Gd-doped monoclinic ZrO$_2$ (P21/c) with Gd on 6.25% of cation sites and charge-compensating vacancies on 1.56% of O sites, in-plane cell vectors of the polar phase's (001) plane scaled by +1% biaxial strain, own orientation of lowest energy, one special quasi-random Zr$_{30}$Gd$_2$O$_{63}$ cell
functional: DFT (LDA)
remark: not checked against measurements
shortest axis of the pseudocubic unit cell: 5.093 Å
middle pseudocubic lattice parameter: 5.233 Å
longest edge of the pseudocubic cell: 5.268 Å

t-HfO$_2$:Y (P42/nmc) with 18.8% Y on the cation sublattice and 4.69% charge-compensating V_O on the O sublattice, zero stress, one Hf$_{26}$Y$_6$O$_{61}$ special quasirandom structure (SQS)
functional: DFT-r2SCAN
remark: the tetragonal cell is distorted, and is tetragonal only on average; nearer to cubic than to tetragonal
shortest axis of the pseudocubic unit cell: 5.120 Å
middle pseudocubic lattice parameter: 5.127 Å
longest edge of the pseudocubic cell: 5.155 Å